Simulation summary

Calculations on an O atom (bonded to 2 Ga and 1 Zn; to 2 Ga and 2 Zn without the defect; 2.22 Å from the defect) at an O vacancy (charge +2; the missing O was bonded to 1 In, 1 Ga and 1 Zn; nearest metals Ga at 2.1 Å, Zn at 2.1 Å, In at 2.5 Å, Ga at 3.0 Å and Zn at 3.4 Å) in InGaZnO4 with an amorphous structure with r²SCAN (remark: such values missed their lab check; a learned potential made the glass) yield a ¹⁷O quadrupole coupling constant (C_Q) of 4.08 MHz and an asymmetry ηQ of the quadrupole coupling tensor of 0.29.